At the HSE06 level, the cadmium–tin complex (CdGa–SnGa) in α-GaN (charge +1, spin 1/2, about Cs symmetry, nucleus: Ga with 4 N at 1.92 to 1.98 Å, 5.2 Å from the atom with the most spin, mean of 2 alike) (remark: the isotropic part lacks core polarization) shows an isotropic ⁶⁹Ga hyperfine coupling a of -14.1 MHz and an axial ⁶⁹Ga hyperfine coupling b (A∥ = a + 2b) of 2.48 MHz.

At the HSE06 level, beryllium on the gallium site (BeGa) in beta-Ga₂O₃ (charge +1, spin 1, on the Ga site with 4 O at a mean 1.84 Å, about C1 symmetry, nucleus: Ga with 6 O at 1.92 to 2.15 Å, 2.15 Å from the atom with the most spin, mean of 2 alike) (remark: a lower, rearranged state exists; the isotropic part lacks core polarization) shows an isotropic ⁶⁹Ga hyperfine coupling a of -19.1 MHz and an axial ⁶⁹Ga hyperfine coupling b (A∥ = a + 2b) of -0.24 MHz.